Simulation summary

hydroxylated monoclinic HfO₂ (001) facet with 7.6 μ-OH groups per nm², O atom (in C9H21O3Ti; bonded to C and Ti, and to Hf of the surface) of the adsorbed product of the step O-H* + Ti(OiPr)4 → O-Ti(OiPr)3* + iPrOH, θ = 0.95 nm⁻² by r²SCAN ΔSCF on r²SCAN+rVV10 geometries (remark: its lab check passed, but had no case like this; the product may have lower forms) => BE(O 1s) relative to E_vac of the surface prior to adsorption (single-line experimental calibration) 536.33 eV, EB(O 1s) − EB(substrate O 1s) 1.03 eV, initial-state term of ΔEB(O 1s) relative to the substrate line 0.62 eV, relaxation contribution to the O 1s chemical shift with respect to the substrate peak 0.41 eV
amorphous Al2O3 with 7.2 OH per nm², O atom (bonded to H and P; donating an H bond to O) of intact adsorbed BuPO3H2, coverage 0.45 per nm² by r²SCAN ΔSCF on r²SCAN+rVV10 geometries (remark: its lab check passed, but had no case like this; one small patch, and a learned potential made the glass; the surface is metastable, as it has a lower form) => BE(O 1s) relative to E_vac of the surface prior to adsorption (single-line experimental calibration) 538.00 eV, EB(O 1s) − EB(substrate O 1s) 1.97 eV, initial-state term of ΔEB(O 1s) relative to the substrate line 1.26 eV, relaxation contribution to the O 1s chemical shift with respect to the substrate peak 0.71 eV
α-quartz SiO2(0001) with 9.7 F per nm², O atom (bonded to H and C, and to Si of the surface; donating an H bond to F) of intact adsorbed MeOH, θ = 0.70 nm⁻² by PBEsol ΔSCF on r²SCAN+rVV10 geometries (remark: its lab check passed, but had no case like this) => BE(O 1s) relative to E_vac of the surface prior to adsorption (single-line experimental calibration) 540.24 eV, EB(O 1s) − EB(substrate O 1s) 1.31 eV
bare, unpassivated (1̄11) surface of the monoclinic polymorph of ZrO₂, surface O atom (bonded to 2 Zr, and to W of the adsorbate; 0.1 Å below the adsorbate-free surface's top heavy atom) beside the adsorbed product of the step WF5* → WF4* + F* (earlier: WF6 dissociates at its bond to F), θ = 0.75 nm⁻² by PBEsol ΔSCF on r²SCAN+rVV10 geometries (remark: its lab check passed, but had no case like this; the product may have lower forms) => BE(O 1s) relative to E_vac of the surface prior to adsorption (single-line experimental calibration) 536.46 eV, EB(O 1s) − EB(substrate O 1s) 1.12 eV